Simulation summary

PdSrAsP [No. 38]; the learned potential PET-MAD, at its own relaxed structure and not DFT's; MLIP-relaxed volume 22.89 Å³ per atom; E_f (MLIP energies, MLIP-relaxed geometries) -0.921 eV atom⁻¹; ΔE_MLIP vs. competing phases (all phases MLIP-relaxed) 17 meV atom⁻¹
Au2RbCs [No. 166]; the learned potential PET-MAD, at its own relaxed structure and not DFT's; MLIP-relaxed volume 43.48 Å³ per atom; E_f (MLIP energies, MLIP-relaxed geometries) -0.246 eV atom⁻¹; ΔE_MLIP vs. competing phases (all phases MLIP-relaxed) 89 meV atom⁻¹